CsLiO2Cl (Cm)
functional: PBEsol
DOS within ~0.2 eV of E_F: 0.845 states/eV per atom
Voigt–Reuss–Hill shear modulus: 5.37 GPa
polycrystalline Young's modulus (Hill): 14.53 GPa
ν_H: 0.354
longitudinal acoustic velocity (polycrystalline average): 2.828 km/s
transverse sound velocity v_t of the polycrystalline aggregate: 1.346 km/s